DFT results

When InAl2NAs2 in P3m1, trigonal (biaxially strained by -1% in the (0001) plane) is calculated with PBEsol, the strain energy per atom is 2.249 meV atom⁻¹ and the average of the two in-plane principal stresses (tension taken as positive) is -1.768 GPa.
When Cu2SiS3 in Cmc2_1, orthorhombic (biaxially strained by +0.75% in the (010) plane) is calculated with r2SCAN-L, the strain energy per atom is 0.831 meV atom⁻¹ and the average of the two in-plane principal stresses (tension taken as positive) is 1.099 GPa.
When BSe in R-3m (-1% biaxial strain in the (0001) plane) is calculated with rev-vdW-DF2, the strain energy per atom is 2.868 meV atom⁻¹ and the average of the two in-plane principal stresses (tension taken as positive) is -2.824 GPa.
When Ca3Cd2Cu2As4 in P-3m1, trigonal (biaxially strained by -1.5% in the (11-20) plane) is calculated with PET-MAD-S 1.6+D3(BJ) (machine-learned potential), the strain energy per atom is 3.685 meV atom⁻¹ and the average of the two in-plane principal stresses (tension taken as positive) is -1.909 GPa.